With HSE06, we obtain for Lu2MnSe4 (Fd-3m) a calculated smallest direct band-gap energy E_g,dir of 2.17 eV.

With HSE06, we obtain for ZnAl4As4Se (Pmn21, no. 31) a calculated smallest direct band-gap energy E_g,dir of 2.23 eV.

Calculations on SbAsTeSe2 (R3m, no. 160) with HSE06 yield a calculated smallest direct band-gap energy E_g,dir of 0.48 eV and a calculated energy gap including spin-orbit interaction of 0.32 eV.

Calculations on Sr3Fe2O5 (Immm, no. 71) with HSE06 yield a calculated smallest direct band-gap energy E_g,dir of 2.34 eV, a density ρ of 5.21 g/cm^3 and an energy relative to competing phases of 0 meV atom⁻¹.